Calculated properties

S2Sc2Se2Sr (No. 66) by DFT-r2SCAN => me* 0.88 m₀
Cu2ZnI4 (P-42m) by AM05 (remark: doubtful) => me* 0.25 m₀
ordered BeZn0.5Hg0.5Se2 (No. 82) by GLLB-SC => me* 0.19 m₀
ordered Ba0.5Sr0.5Te (No. 160) by DFT-r2SCAN => me* 0.52 m₀
Sb5AlN3P3 (P3m1) by LAK (remark: doubtful: the gap is so narrow that the bands may be inverted) => me* 0.40 m₀
AsKSSe (No. 9) by DFT-HSE06 => me* 0.80 m₀
HfIrLiSn (No. 216) by mBEEF => me* 5.60 m₀
ordered YIn1.5Ga1.5N4 (No. 156) by DFT-PBEsol => me* 0.13 m₀
Cl5Cs2Sc (No. 123) by DFT-r2SCAN (remark: doubtful) => me* 2.73 m₀
Ca5MgSSe5 (No. 8) by DFT (LDA) (remark: doubtful) => me* 0.36 m₀
GeMg2O5Zn2 (No. 160) by DFT-HSE06 => me* 0.77 m₀
ordered Sn0.375Ge0.25Si0.375 (No. 8) by HSEsol => me* 0.15 m₀